DFT results

We ran HSE06 on Sn_In point defect close to the interface of amorphous HfO$_{2}$ on amorphous In$_{2}$O$_{3}$ (3.0 Å into the amorphous In2O3 from interface 1) (remark: one site in one model; the glass itself may hold the carrier; includes a wider rearrangement of the stack; this method missed its lab check) and found that its E$_{t}$ − E$_{v}$ (+3/+1), a-In$_{2}$O$_{3}$ is 1.19 eV.